Calculated properties

a slab of Pca2_1 Hf$_{0.5}$Zr$_{0.5}$O$_2$(111) in contact on both sides with the Si face of short-circuited CoSi$_2$(111) electrodes (6 cation planes thick, ordered alloy, fluorite-type CoSi2 strained to fit the film, abrupt single-domain model, polarization counted from cubic fluorite, at the interface that the polarization points toward) was studied in r²SCAN+rVV10 (remark: not checked against measurements), where its interfacial Hf–Si contact density (Hf in the film, Si in the electrode) equals 8.8 per nm², its minimum Hf(film)–Si(electrode) interatomic distance d$_{min}$ equals 3.06 Å, its avg. contact length, film Hf to electrode Si equals 3.15 Å, its interfacial Hf–Co contact density (Hf in the film, Co in the electrode) equals 4.4 per nm², its minimum Hf(film)–Co(electrode) interatomic distance d$_{min}$ equals 3.13 Å and its avg. contact length, film Hf to electrode Co equals 3.32 Å.